Simulation summary

- N-for-O substitution at the (21-30) 180° domain wall of wurtzite-structure ZnO, IDB* with kinks 2.5 u.c. apart, migration step = shift of the existing kinks, q = -1, A_wall = 89 Å² per defect: PBEsol on r2SCAN+rVV10 geometries (remark: not checked against measurements; uncorrected for its images' field, which can attract the wall) energy of attraction between the defect and the domain wall (negative if they repel) 0.028 eV, defect energy offset between the two domains, magnitude 0.000 eV
- CH3C(O)OOH + SiH(NH2)2(SiH3) → CH3COOH + SiH(NH2)2(OSiH3) (in water), solutes in molecular (undissociated) form, 1 M in pure water, implicit solvation only: PBE0-D3(BJ)/SMD//B3LYP-D4 (remark: checked against only a few measurements) ΔG_rxn at 25 °C -518.7 kJ/mol
- Rh(111) (clean), band of the W-Cl stretch of Cl bonded to W (one mode per cell) at the reacting site after the step WCl5 → WCl4* + Cl*, A_cell = 1.0 nm²: GGA-PBEsol (remark: such values missed their lab check in r2SCAN+rVV10; the product may have lower forms) harmonic frequency ω 369 cm⁻¹
- diffusion of the interstitial C along the coincidence interface of C54 TiSi2(001) with Si-terminated 3C-SiC(111), interface built from 3 and 7 surface cells respectively, rotated 10.7° relative to each other, SiC strain components 1.6% and 1%, shortest cell edge a and longest c: RPBE (remark: the same calculation in r2SCAN missed its lab check; an idealized interface) segregation energy relative to the same defect in bulk TiSi2 (negative = favourable) -1.79 eV